DFT results

Formula  Space group  System  Theory  Remark  Result  measured
monoclinic arsenic trisulfide  C2/m  -  PET-MAD-S 1.6+D3(BJ) (machine-learned potential)  doubtful: it relaxed to a cell whose proportions differ from the given one's by over 8%  ΔHf -0.20 eV atom⁻¹  As2S3 (phase not stated): formation enthalpy -20 kcal/mol (298 K)
Mg2Ag  I4/mmm  (001) surface, 15.1 Å film  r2SCAN+D3(BJ)  doubtful: the k-mesh, or the interpolation on it, may be too coarse  N(E) within ~0.2 eV of EF 0.245 states/eV per atom  -
monoclinic NiCoGeSi  P21/m  (001) surface plane, thickness t = 5.9 Å  optB88-vdW  doubtful: it includes the strain energy of another functional's geometry  surface energy γ 1.77 J m⁻²  -
monoclinic NbLaBa2O6  C2/m  Ti incorporated on the La sublattice, 1-in-4 replacement  MACE-MPA-0 (machine-learned potential)  -  substitution energy E_sub 0.11 eV  -
trigonal WNb2CN2  P3m1  neutral interstitial O atom, cell size N_atoms = 24  DFT-PBEsol  -  maximum host-atom displacement Δr_max 0.680 Å  -
cubic SnHgTa6  Pm-3  -  SevenNet-l3i5 (machine-learned potential)  -  ν_VRH 0.410; longitudinal wave velocity of the polycrystalline aggregate 3.880 km s⁻¹; speed of sound (shear waves, polycrystal) 1.514 km s⁻¹; θD from the mean sound velocity 192.0 K  -
Sb4S3Te3  -  N substituting for S (5-fold site) in a sheet, 1 in 6  DFT-PBE  doubtful  net spin magnetisation per cell 0.298 Bohr magnetons; largest atomic spin magnetic moment 0.032 Bohr magnetons  -
ZrTa2C3  P-3m1  B substituting for C (next to 6 Ta), 8.33% B  DFT-PBE  -  a-axis length 3.220 Å; c-axis lattice parameter 7.900 Å; mean dopant–neighbour distance over the 6 closest atoms 2.271 Å; volume change per atom 0.681 %  -